Calculated properties

- Hf4Zr3TiS16 [P-3m1]: MACE-MPA-0+D3(BJ) (machine-learned potential) isotropic shear modulus μ (Hill approximation) 24.64 GPa, Hill-averaged Young's modulus 62.40 GPa, c$_{11}$ 155.0 GPa, c$_{12}$ 33.35 GPa, c$_{13}$ 13.46 GPa, c$_{33}$ 44.88 GPa
- Cd$_{2}$HgSe$_{3}$ [P3m1]: PET-OMat-S (machine-learned potential) isotropic shear modulus μ (Hill approximation) 14.94 GPa, Hill-averaged Young's modulus 40.19 GPa, c$_{11}$ 68.14 GPa, c$_{12}$ 33.31 GPa, c$_{13}$ 28.75 GPa, c$_{33}$ 71.72 GPa